r2SCAN+rVV10 predicts that C15H13CdN3O5S [P-1] has an average Bader charge of N of -1.33 e, an average Bader charge of H of 0.19 e, an average Bader charge of Cd of 1.36 e, an average Bader charge of C of 0.21 e, an average Bader charge of O of -1.38 e and an average Bader charge of S of 4.03 e.